Y<sub>2</sub>Rh<sub>2</sub>CuSi<sub>3</sub> (Amm2) was studied in r²SCAN, where its permittivity at 633 nm (ε1) equals -2.7 and its permittivity at 633 nm (ε2) equals 15. Ca<sub>2</sub>BiF (P2<sub>1</sub>/c) was studied in r2SCAN+rVV10, where its hydrostatic bulk modulus equals 42.7 GPa.